Simulation summary

MgZn<sub>4</sub>S<sub>4</sub>Te in P1, no. 1 / B3LYP / calculated band gap: 3.4 eV
MoPd<sub>3</sub> in R-3m, no. 166, [1-100]–[11-20] shear strain: +4.5% / SevenNet-l3i5 (machine-learned potential) / lowest optical phonon frequency at Γ (imaginary shown as negative): 54.63 cm-1
Ga2AlNP2 in Imm2 / DFT-PBEsol / lowest optical phonon frequency at Γ (imaginary shown as negative): 88.56 cm-1 / directionally averaged lattice thermal conductivity κ<sub>L</sub> at 300 K: 28.04 W/m·K / directionally averaged lattice thermal conductivity at 300 K without isotope scattering: 28.68 W/m·K
AlGaAs<sub>2</sub>O<sub>8</sub> in I-4m2, no. 119 / r2SCAN+D3(BJ) / average high-frequency dielectric constant: 3.693 / long-wavelength index of refraction (isotropic average): 1.922 / linear birefringence (e-ray index minus o-ray index): 0.155